Calculations on monoclinic Zr2Ta (C2/m, No. 12) with DFT-r2SCAN yield a Zr 4d PDOS at EF (states/eV/Zr atom) of 0.80 and a Ta 5d PDOS at EF (states/eV/Ta atom) of 0.69.
Calculations on monoclinic Ta3Mo7 (C2/m, No. 12) with DFT-r2SCAN yield a mean Bader charge on tantalum atoms of 0.60 e and a mean Bader charge on molybdenum atoms of -0.26 e.
Calculations on monoclinic CsRbHgCl4 (P21/m, No. 11) with r2SCAN+rVV10 shifted to the HSE06 gap yield a long-wavelength index of refraction of 1.72, an ε∞ of 2.97, a 589 nm refractive index of 1.76, a birefringence in the long-wavelength limit of 0.032, a double refraction for 589 nm light of 0.037 and an Abbe number Vd of 28.
Calculations on monoclinic Sr2GaIrO6 (P21/c, No. 14) with DFT-r2SCAN yield a band gap pressure coefficient of -8.7 meV/GPa, a theoretical volume deformation potential of the band gap aV of 1.54 eV, a theoretical hydrostatic deformation potential of the lowest direct gap (dE/d ln V) of 1.20 eV, a volume dependence of the magnetic moment, ∂ln m/∂ln V of 0.29 and a bulk modulus under hydrostatic loading of 176 GPa.